Simulation summary

Compound, Space group, System, Theory, Remark, Surface energy [J/m²]
AlSb, F-43m, "(110) facet, 8.7 Å thick layer", RPBE+D3, doubtful: it includes the strain energy of another functional's geometry, 0.67
TiSi, Cmmm, "(010) surface, 8.4 Å film", vdW-DF-cx, doubtful: it includes the strain energy of another functional's geometry, 1.52
BaMgC2O6, R-3m, "(11-20) surface, 10.1 Å film", r2SCAN+D4, doubtful: it includes the strain energy of another functional's geometry, 1.00
chalcopyrite AgInSe2, I-42d, "(110) surface, 8.6 Å film", r2SCAN, -, 0.35
RbFe2As2, I4/mmm, "(101) facet, 3.6 Å thick layer", SevenNet-0 (machine-learned potential), -, 0.92
TaNbO5, P2_1/m, "(010) facet, 9.6 Å thick layer", r2SCAN, doubtful: it includes the strain energy of another functional's geometry, 0.82
NbTiN2, P-3m1, "(10-10) surface, 10.1 Å film", PBEsol, -, 2.03
GaAl2Sb3, Imm2, "(010) facet, 13.1 Å thick layer", MACE-MPA-0 (machine-learned potential), -, 0.53